| Crystal | Symmetry | System | Functional | Result |
|---|---|---|---|---|
| 2H-niobium diselenide | - | uniaxially strained by +2% along [11-20], zero transverse strain | DFT-LDA | density of electronic states g(E) within roughly 0.2 eV on either side of the Fermi level 0.945 states/eV per atom; energy relative to the unstrained structure 3.579 meV/atom; stress along the uniaxial loading direction (positive for tension) 2.772 GPa |
| CoCuAuNi2 | P4mm, No. 99 | +0.8% (001) biaxial strain | GGA-PBEsol | density of electronic states g(E) within roughly 0.2 eV on either side of the Fermi level 0.989 states/eV per atom; spin polarisation in the vicinity of the Fermi level -57.09 %; largest on-site spin moment 1.800 μ_B; energy relative to the unstrained structure 0.592 meV/atom; mean in-plane stress σ_∥ (positive = tensile) 0.856 GPa |
| Pt2CoNiAl6 | Pm, No. 6 | +4.5% biaxial strain parallel to (001), zero out-of-plane strain | GGA-PBEsol | density of electronic states g(E) within roughly 0.2 eV on either side of the Fermi level 0.340 states/eV per atom; energy relative to the unstrained structure 60.18 meV/atom; mean in-plane stress σ_∥ (positive = tensile) 13.17 GPa |
| Nb2Ga | I4/mmm | - | DFT-LDA | density of electronic states g(E) within roughly 0.2 eV on either side of the Fermi level 0.956 states/eV per atom; average band velocity magnitude at E_F 2.983 10⁵ m/s |
| SnGe3 | R3m, No. 160 | external pressure of 1 GPa | optPBE-vdW | density of electronic states g(E) within roughly 0.2 eV on either side of the Fermi level 0.055 states/eV per atom |
| NbRh | P4/mmm, No. 123 | - | r²SCAN | density of electronic states g(E) within roughly 0.2 eV on either side of the Fermi level 0.790 states/eV per atom; average band velocity magnitude at E_F 6.277 10⁵ m/s |
| Mn5Rh | Amm2, No. 38 | - | WC | density of electronic states g(E) within roughly 0.2 eV on either side of the Fermi level 1.218 states/eV per atom |
| Zr3Co2Cu | P4/mmm, No. 123 | +1% biaxial strain parallel to (001), zero out-of-plane strain | r²SCAN | density of electronic states g(E) within roughly 0.2 eV on either side of the Fermi level 0.924 states/eV per atom; energy relative to the unstrained structure 3.024 meV/atom; mean in-plane stress σ_∥ (positive = tensile) 3.207 GPa |
| FeCo4Ga3 | R-3m, No. 166 | -3% biaxial strain parallel to (0001), zero out-of-plane strain | r²SCAN | density of electronic states g(E) within roughly 0.2 eV on either side of the Fermi level 0.416 states/eV per atom; spin polarisation in the vicinity of the Fermi level 22.88 %; largest on-site spin moment 2.879 μ_B |
| Hf4AuGeC2 | P-6m2, No. 187 | +3% (0001) biaxial strain | DFT-LDA | density of electronic states g(E) within roughly 0.2 eV on either side of the Fermi level 0.475 states/eV per atom |
| CoPt2Ni5 | I4/mmm, No. 139 | -1.5% strain applied along the [001] axis | GGA-PBEsol | density of electronic states g(E) within roughly 0.2 eV on either side of the Fermi level 1.373 states/eV per atom; spin polarisation in the vicinity of the Fermi level -66.48 %; largest on-site spin moment 1.866 μ_B; energy relative to the unstrained structure 1.035 meV/atom; stress along the uniaxial loading direction (positive for tension) -1.950 GPa |
| Ir2Co3PtAl2 | Pmmm, No. 47 | +1% (001) biaxial strain | HISS | density of electronic states g(E) within roughly 0.2 eV on either side of the Fermi level 0.228 states/eV per atom; spin polarisation in the vicinity of the Fermi level -23.38 %; largest on-site spin moment 2.185 μ_B |